Simulation summary

clean Cu(111) surface, reaction HfCl4 → HfCl3* + Cl* at a full inhibitor layer of hexafluoroacetylacetone (enol) (bound by Hhfac → C5HO2F6* + ½ H2; 2.7 per nm²), in-plane cell area 1.48 nm², pressure of the gas 10 Pa; transition-state theory on rev-vdW-DF2//r2SCAN+rVV10 (remark: not checked against measurements; from a constrained structure, not a true saddle; the inhibitors move aside, over an unknown barrier; the top may be a constrained point on the way into the layer; with estimated vibrations); log10 of the site-normalized net reaction rate in s⁻¹ at 150 °C, with competing channels neglected -8.9; log10 of the site-normalized net reaction rate in s⁻¹ at 250 °C, with competing channels neglected -7.1; log10 of the site-normalized net reaction rate in s⁻¹ at 350 °C, with competing channels neglected -5.8
a-HfO2 slab with 6.7 surface OH per nm², reaction OctSH → C8H17S* + H* (by S-H scission; OctSH = 1-octanethiol), in-plane cell area 2.39 nm², pressure of the gas 10 Pa; transition-state theory on ωB97M-V//r2SCAN+rVV10 (remark: r2SCAN+rVV10 missed its lab check on sticking probabilities; one patch of a glass that a learned potential made; the product can fall back, so it assumes a further step that takes 1 s; the product is barely a minimum; with estimated vibrations); log10 of the site-normalized net reaction rate in s⁻¹ at 150 °C, with competing channels neglected -6.1; log10 of the site-normalized net reaction rate in s⁻¹ at 250 °C, with competing channels neglected -5.6; log10 of the site-normalized net reaction rate in s⁻¹ at 350 °C, with competing channels neglected -7.2; log10 of the site-normalized net reaction rate in s⁻¹ at 450 °C, with competing channels neglected -8.4
clean W(110) surface, reaction Ru(tmm)(CO)3 → C7H5O3Ru* + H* (by C-H scission; Ru(tmm)(CO)3 = tricarbonyl(trimethylenemethane)ruthenium) at a full inhibitor layer of ethanol (bound by EtOH → C2H5O* + ½ H2; 6.7 per nm²), in-plane cell area 1.48 nm², pressure of the gas 10 Pa; transition-state theory on optB88-vdW//r2SCAN+rVV10 (remark: not checked against measurements; assumes that the H is carried off; from a constrained structure, not a true saddle; the inhibitors move aside, over an unknown barrier; the top may be a constrained point on the way into the layer; with estimated vibrations); log10 of the site-normalized net reaction rate in s⁻¹ at 150 °C, with competing channels neglected -31.2; log10 of the site-normalized net reaction rate in s⁻¹ at 250 °C, with competing channels neglected -25.9; log10 of the site-normalized net reaction rate in s⁻¹ at 350 °C, with competing channels neglected -22.2
pristine (100) surface of TiN, reaction [C4H9S]* + GaMe3 → Me* + [C4H9S]GaMe2 (GaMe3 = trimethylgallium) at a full inhibitor layer of butanethiol (bound by BuSH → C4H9S* + ½ H2; 5.6 per nm²), in-plane cell area 1.78 nm², pressure of the gas 10 Pa; transition-state theory on rev-vdW-DF2//r2SCAN+rVV10 (remark: not checked against measurements; from a constrained structure, not a true saddle; in the adsorbed product the ligand only bridges to the surface; its electronic state is in doubt; the products lie above the transition state; the reference layer relaxed to a lower form; the separated products may be too high; the top may be a constrained point on the way into the layer; with estimated vibrations); log10 of the site-normalized net reaction rate in s⁻¹ at 150 °C, with competing channels neglected -23.3; log10 of the site-normalized net reaction rate in s⁻¹ at 250 °C, with competing channels neglected -19.1; log10 of the site-normalized net reaction rate in s⁻¹ at 350 °C, with competing channels neglected -16.2
amorphous SiO2 with 4.1 OH per nm², reaction O-H* + Ru(EtCp)2 → O-Ru(EtCp)* + EtCpH (Ru(EtCp)2 = bis(ethylcyclopentadienyl)ruthenium) at a full inhibitor layer of bis(dimethylamino)dimethylsilane (bound by SiMe2(NMe2)2 + H* → SiC4H12N* + C2H7N; 2.1 per nm²), less one molecule per cell,, 1.45 nm² cell, gas at 10 Pa; transition-state theory on ωB97M-V//r2SCAN+rVV10 (remark: not checked against measurements; one patch of a glass that a learned potential made; the reference layer relaxed to a lower form; the slab has a lower form; with estimated vibrations); log10 of the site-normalized net reaction rate in s⁻¹ at 150 °C, with competing channels neglected -20.6; log10 of the site-normalized net reaction rate in s⁻¹ at 250 °C, with competing channels neglected -16.9; log10 of the site-normalized net reaction rate in s⁻¹ at 350 °C, with competing channels neglected -14.7
bare WC(0001), ending in W, reaction RuCp2 → C10H9Ru* + H* (by C-H scission; RuCp2 = bis(cyclopentadienyl)ruthenium), 0.88 nm² cell, gas at 10 Pa; transition-state theory on rev-vdW-DF2//r2SCAN+rVV10 (remark: this method missed its lab check on sticking probabilities; a lower, reacted state exists; the adsorbed molecule has a nearly broken bond; the saddle may be that of another motion); log10 of the site-normalized net reaction rate in s⁻¹ at 150 °C, with competing channels neglected 4.2; log10 of the site-normalized net reaction rate in s⁻¹ at 250 °C, with competing channels neglected 4.2; log10 of the site-normalized net reaction rate in s⁻¹ at 350 °C, with competing channels neglected 4.1; log10 of the site-normalized net reaction rate in s⁻¹ at 450 °C, with competing channels neglected 4.1
a-Si3N4 with 4.3 NH2/nm² and 4.3 NH/nm², reaction N-H* + Ir(acac)3 → N-Ir(acac)2* + Hacac (Ir(acac)3 = tris(acetylacetonato)iridium), in-plane cell area 2.33 nm², pressure of the gas 10 Pa; transition-state theory on HSE06-D3(BJ)//r2SCAN+rVV10 (remark: r2SCAN+rVV10 missed its lab check on sticking probabilities; its edge-sharing tetrahedra may be unusually reactive; one patch of a glass that a learned potential made; the slab has a lower form); log10 of the site-normalized net reaction rate in s⁻¹ at 150 °C, with competing channels neglected -11.3; log10 of the site-normalized net reaction rate in s⁻¹ at 250 °C, with competing channels neglected -9.8; log10 of the site-normalized net reaction rate in s⁻¹ at 350 °C, with competing channels neglected -8.8; log10 of the site-normalized net reaction rate in s⁻¹ at 450 °C, with competing channels neglected -8.0
Si(100)-(2×1), with one H on each dimer atom, reaction SnCl4 → SnCl3* + Cl*, 1.18 nm² cell, gas at 10 Pa; transition-state theory on optB88-vdW//r2SCAN+rVV10 (remark: r2SCAN+rVV10 missed its lab check on sticking probabilities; an approximate top, which may be no true saddle; the product can fall back, so it assumes a further step that takes 1 s; with estimated vibrations); log10 of the site-normalized net reaction rate in s⁻¹ at 150 °C, with competing channels neglected -7.7; log10 of the site-normalized net reaction rate in s⁻¹ at 250 °C, with competing channels neglected -6.1; log10 of the site-normalized net reaction rate in s⁻¹ at 350 °C, with competing channels neglected -5.1; log10 of the site-normalized net reaction rate in s⁻¹ at 450 °C, with competing channels neglected -5.6
model native oxide of Mo: a-MoO3, 4.1 OH nm⁻², reaction Ru(tmm)(CO)3 → Ru(tmm)(CO)2* + CO (Ru(tmm)(CO)3 = tricarbonyl(trimethylenemethane)ruthenium) at a full inhibitor layer of butanethiol (bound by BuSH + OH* → C4H9S* + H2O; 4.1 per nm²), less one molecule per cell,, in-plane cell area 1.46 nm², pressure of the gas 10 Pa; transition-state theory on r2SCAN+rVV10 (remark: not checked against measurements; from a constrained structure, not a true saddle; one patch of a glass that a learned potential made; with estimated vibrations); log10 of the site-normalized net reaction rate in s⁻¹ at 150 °C, with competing channels neglected -16.8; log10 of the site-normalized net reaction rate in s⁻¹ at 250 °C, with competing channels neglected -13.5; log10 of the site-normalized net reaction rate in s⁻¹ at 350 °C, with competing channels neglected -11.2
clean Ru(0001) surface, reaction [C4H9S]* + SiH2(NEt2)2 → NEt2* + [C4H9S]SiH2(NEt2) (SiH2(NEt2)2 = bis(diethylamino)silane) at a full inhibitor layer of butanethiol (bound by BuSH → C4H9S* + ½ H2; 5.7 per nm²), less one molecule per cell,, in-plane cell area 1.57 nm², pressure of the gas 10 Pa; transition-state theory on rev-vdW-DF2//r2SCAN+rVV10 (remark: not checked against measurements; from a constrained structure, not a true saddle; the final products' energy is unknown; with estimated vibrations); log10 of the site-normalized net reaction rate in s⁻¹ at 150 °C, with competing channels neglected -39.1; log10 of the site-normalized net reaction rate in s⁻¹ at 250 °C, with competing channels neglected -32.3; log10 of the site-normalized net reaction rate in s⁻¹ at 350 °C, with competing channels neglected -27.7
hydroxylated monoclinic ZrO2(-111), with 4.5 bridging OH per nm², reaction Ru(acac)2(CO)2 → RuC12H14O6* (in which its C bonds to the surface's O; Ru(acac)2(CO)2 = bis(acetylacetonato)dicarbonylruthenium), 1.33 nm² cell, gas at 10 Pa; transition-state theory on ωB97M-V//r2SCAN+rVV10 (remark: r2SCAN+rVV10 missed its lab check on sticking probabilities; crowded by its periodic images; includes a rearrangement of the surface; the adsorbed molecule has a nearly broken bond; the saddle may be that of another motion; with estimated vibrations); log10 of the site-normalized net reaction rate in s⁻¹ at 150 °C, with competing channels neglected -18.8; log10 of the site-normalized net reaction rate in s⁻¹ at 250 °C, with competing channels neglected -12.6; log10 of the site-normalized net reaction rate in s⁻¹ at 350 °C, with competing channels neglected -8.5; log10 of the site-normalized net reaction rate in s⁻¹ at 450 °C, with competing channels neglected -7.5
Cu2O(100) with 5.6 bridging OH per nm² (a model of copper's native oxide), carrying the product of Ru(C6H6)(chd) → C12H13Ru* + H* (by C-H scission, and then H2O leaves to the gas, taking the surface's OH with it), reaction Ru(chd)(C6H5)* + H2 → RuH(C6H5)(chd·H)*, in-plane cell area 1.43 nm², pressure of the gas 10 Pa; transition-state theory on r2SCAN+rVV10 (remark: not checked against measurements; a barrierless path may exist; a lower path may exist; the precursor's own reaction is doubtful; the product can fall back, so it assumes a further step that takes 1 s; with estimated vibrations); log10 of the site-normalized net reaction rate in s⁻¹ at 150 °C, with competing channels neglected -15.5; log10 of the site-normalized net reaction rate in s⁻¹ at 250 °C, with competing channels neglected -11.8; log10 of the site-normalized net reaction rate in s⁻¹ at 350 °C, with competing channels neglected -9.3; log10 of the site-normalized net reaction rate in s⁻¹ at 450 °C, with competing channels neglected -8.2
amorphous Al2O3 with 7.2 OH per nm², reaction O-H* + Si(nPr)Cl3 → O-Si(nPr)Cl2* + HCl (Si(nPr)Cl3 = trichloro(propyl)silane), 1.11 nm² cell, gas at 10 Pa; transition-state theory on optB88-vdW//r2SCAN+rVV10 (remark: r2SCAN+rVV10 missed its lab check on sticking probabilities; a lower path may exist; an adduct forms first, over the path's highest saddle; includes a surface proton's move; one patch of a glass that a learned potential made; other bonds change too; the slab has a lower form); log10 of the site-normalized net reaction rate in s⁻¹ at 150 °C, with competing channels neglected 4.2; log10 of the site-normalized net reaction rate in s⁻¹ at 250 °C, with competing channels neglected 3.4; log10 of the site-normalized net reaction rate in s⁻¹ at 350 °C, with competing channels neglected 2.6; log10 of the site-normalized net reaction rate in s⁻¹ at 450 °C, with competing channels neglected 2.0
amorphous WO3 with 4.1 OH per nm² (a model of tungsten's native oxide), reaction O-H* + MoO2Cl2 → O-MoO2Cl* + HCl at a full inhibitor layer of trimethoxy(propyl)silane (bound by Si(nPr)(OMe)3 + H* → SiC5H13O2* + CH4O; 2.0 per nm²), 1.46 nm² cell, gas at 10 Pa; transition-state theory on rev-vdW-DF2//r2SCAN+rVV10 (remark: not checked against measurements; a product has no bond to the surface, and might desorb; a surface atom is drawn up, over an unknown barrier; from a constrained structure, not a true saddle; one patch of a glass that a learned potential made; the separated products may be too high; with estimated vibrations); log10 of the site-normalized net reaction rate in s⁻¹ at 250 °C, with competing channels neglected -7.3; log10 of the site-normalized net reaction rate in s⁻¹ at 400 °C, with competing channels neglected -5.9; log10 of the site-normalized net reaction rate in s⁻¹ at 550 °C, with competing channels neglected -4.9
wurtzite-structure (B4) CoO(0001) with 5.7 bridging OH per nm², standing in for the native oxide of cobalt, reaction O-H* + Hf(NMe2)4 → O-Hf(NMe2)3* + HNMe2 (Hf(NMe2)4 = tetrakis(dimethylamido)hafnium) at a full inhibitor layer of bis(dimethylamino)dimethylsilane (bound by SiMe2(NMe2)2 + H* → SiC4H12N* + C2H7N; 2.8 per nm²), in-plane cell area 1.40 nm², pressure of the gas 10 Pa; transition-state theory on rev-vdW-DF2//r2SCAN+rVV10 (remark: not checked against measurements; from a constrained structure, not a true saddle; the final products' energy is unknown; this method nearly closes the oxide's gap; with estimated vibrations); log10 of the site-normalized net reaction rate in s⁻¹ at 150 °C, with competing channels neglected -68.8; log10 of the site-normalized net reaction rate in s⁻¹ at 250 °C, with competing channels neglected -56.7; log10 of the site-normalized net reaction rate in s⁻¹ at 350 °C, with competing channels neglected -48.4